SrB2Se6 (space group Cmc21, no. 36) was studied in r²SCAN, where its temperature derivative of the conduction band minimum energy at 300 K without thermal expansion equals -0.54 meV/K, its fixed-lattice zero-point renormalisation of the conduction band edge equals -88 meV and its phonon-induced CBM shift at T = 300 K in a fixed cell equals -204 meV.

Within r²SCAN and r²SCAN+rVV10, BaSe3 (space group P-421m) is found to have a no of 2.711 and a n (E ∥ c) of 2.654.

Within r²SCAN + spin-orbit coupling, Cu2ZnSiTe2Se2 (space group Fmm2, no. 42) (remark: The undoped crystal's own electrons and holes change the coefficient by 10 μV/K or more up to 10¹⁹ per cm³ at 600 K and up to 10¹⁹ at 900 K, and the second set's often at heavier doping and lower temperature too. Those values, of which some even have their sign reversed, hang on the gap, and on giving electrons and holes the same relaxation time. r2SCAN usually makes a gap too narrow. HSE06 gives these bands a gap of 0.85 eV) is found to have a Seebeck tensor component Scc at 300 K without doping of -159 uV/K, a Seebeck tensor component Scc at 600 K without doping of -129 uV/K and a Seebeck tensor component Scc at 900 K without doping of -127 uV/K.

δ-TaON (for T = 600 K) was studied in r²SCAN, where its phonon thermal conductivity equals 5.9 W m⁻¹ K⁻¹, its lattice thermal conductivity κ_pure of isotopically pure material equals 5.9 W m⁻¹ K⁻¹, its κph with boundary scattering for 100 nm grains equals 4.1 W m⁻¹ K⁻¹, its lattice component of thermal diffusivity equals 2.1 mm²/s, its CV per unit volume equals 2.88 MJ/(m³ K) and its mode-heat-capacity-weighted average anharmonic linewidth as a percentage of frequency equals 5.2.

Within HSE06, holes in NaHoS2 (space group R-3m, no. 166) is found to have a Seebeck coefficient S at T = 900 K and doping concentration 1e+18 cm⁻³ of 761 uV/K, a Seebeck coefficient S at T = 900 K and doping concentration 1e+19 cm⁻³ of 563 uV/K, a Seebeck coefficient S at T = 900 K and doping concentration 1e+20 cm⁻³ of 366 uV/K and a Seebeck coefficient S at T = 900 K and doping concentration 1e+21 cm⁻³ of 182 uV/K.

Ba(NO3)Cl (space group Pnma, no. 62) was studied in r²SCAN, where its highest polar LO phonon frequency equals 1467 1/cm.

BaMg2BiSb (space group P3m1, no. 156) was studied in r²SCAN+rVV10 and r²SCAN, where its maximum squared thickness-shear coupling factor equals 0.0 %, its max. e31,f (clamped film) equals 0.01 C m⁻² and its energy harvesting figure of merit in the optimum orientation equals 0 GPa.

Within r²SCAN+rVV10, SiAsS (space group P-1, no. 2) (remark: without LO-TO splitting) is found to have an ω_max(Γ) of 541 1/cm.

Electrons in CaGa2As2 (space group R-3m) was studied in r²SCAN + spin-orbit coupling (remark: The undoped crystal's own electrons and holes change the coefficient by 10 μV/K or more up to 10¹⁸ per cm³ at 300 K, up to 10¹⁹ at 600 K and up to 10¹⁹ at 900 K, and the second set's often at heavier doping and lower temperature too. Those values hang on the gap, and on giving electrons and holes the same relaxation time. r2SCAN usually makes a gap too narrow. HSE06 gives these bands a gap of 0.38 eV), where its Seebeck coefficient S at T = 300 K and doping concentration 1e+18 cm⁻³ equals -371 uV/K, its Seebeck coefficient S at T = 300 K and doping concentration 1e+19 cm⁻³ equals -218 uV/K, its Seebeck coefficient S at T = 300 K and doping concentration 1e+20 cm⁻³ equals -77 uV/K and its Seebeck coefficient S at T = 300 K and doping concentration 1e+21 cm⁻³ equals -41 uV/K.

BaLaRh4 (space group F-43m, no. 216) was studied in r²SCAN, where its plasma frequency ωp equals 4.1 eV, its rms electron speed at EF equals 0.43 ×10⁶ m/s, its total DOS at the Fermi level (both spins) equals 0.65 per eV per atom, its electron–phonon coupling constant λ equals 0.50, its transport EPC parameter equals 0.52 and its energy below which phonons contribute 50% of the transport coupling constant λtr equals 12 meV.

Ni2GeSi (space group Pmc21, no. 26) was studied in r²SCAN, where its square root of the a-axis mean-square displacement of Si at 298 K equals 0.072 Å, its r.m.s. amplitude of vibration of silicon parallel to the b axis at 298 K equals 0.077 Å and its 298 K rms displacement ⟨u_c²⟩^(1/2) of silicon atoms equals 0.074 Å.

Within r²SCAN, RbNaTiO3 (space group C2/c) (at 300 K) is found to have a median free path ℓ of the phonons that carry heat of 9.0 nm, a median phonon group velocity (heat-carrying modes) of 2.8 km/s and a median relaxation time of heat-carrying phonons of 4.2 ps.

Holes in LaYS2F2 (space group P4mm, no. 99) was studied in HSE06 + spin-orbit coupling, where its Seebeck coefficient S at T = 300 K and doping concentration 1e+18 cm⁻³ equals 496 uV/K, its Seebeck coefficient S at T = 300 K and doping concentration 1e+19 cm⁻³ equals 305 uV/K, its Seebeck coefficient S at T = 300 K and doping concentration 1e+20 cm⁻³ equals 153 uV/K and its Seebeck coefficient S at T = 300 K and doping concentration 1e+21 cm⁻³ equals 69 uV/K.

Na4TiO4 (space group P-1) (at 600 K) was studied in r²SCAN, where its a-axis lattice thermal conductivity equals 2.1 W m⁻¹ K⁻¹, its κL,b equals 2.1 W m⁻¹ K⁻¹ and its κL along c equals 2.3 W m⁻¹ K⁻¹.

Within r²SCAN+U+rVV10, K4MnBr6 (space group R-3c) is found to have a heat capacity per unit mass at constant volume and 298 K of 0.389 J g⁻¹ K⁻¹.

Within r²SCAN + spin-orbit coupling, holes in Ho2Be2SiO7 (space group P-421m) (remark: The holes are so heavy that they may hop rather than move in bands, which the calculation assumes) is found to have a Seebeck coefficient S at T = 900 K and doping concentration 1e+18 cm⁻³ of 886 uV/K, a Seebeck coefficient S at T = 900 K and doping concentration 1e+19 cm⁻³ of 688 uV/K, a Seebeck coefficient S at T = 900 K and doping concentration 1e+20 cm⁻³ of 489 uV/K and a Seebeck coefficient S at T = 900 K and doping concentration 1e+21 cm⁻³ of 292 uV/K.